Calculations on RbPmF₄ [Pnma] with HSE06 (remark: 4f levels left out) yield a theoretical direct gap E_g^dir of 9.27 eV. Calculations on Na₃Cr₄F₁₂ [R3̄] with HSE06 yield a theoretical direct gap E_g^dir of 2.63 eV. With r2SCAN+rVV10, we obtain for Na₂CaPuBr₈ [P2/m] a theoretical direct gap E_g^dir of 0.56 eV and a theoretical band-gap energy (incl. SOC) of 0.69 eV. With HSE06, we obtain for K2CuCl2F2 [Cmce] a theoretical direct gap E_g^dir of 4.22 eV. Calculations on CsNaLaF₅ [C2/c] with r2SCAN yield a theoretical direct gap E_g^dir of 6.81 eV. With HSE06, we obtain for LiTl₃U₂S₆ [C2/m] a theoretical direct gap E_g^dir of 2.28 eV. Calculations on SrPtF₆ [P3̄1c] with HSE06 yield a theoretical direct gap E_g^dir of 4.90 eV, a theoretical band-gap energy (incl. SOC) of 4.71 eV and a theoretical direct band gap with SOC of 4.72 eV. With HSE06, we obtain for half-Heusler ErNiSb (remark: 4f levels left out) a theoretical direct gap E_g^dir of 1.54 eV, a theoretical band-gap energy (incl. SOC) of 0.41 eV and a theoretical direct band gap with SOC of 1.46 eV.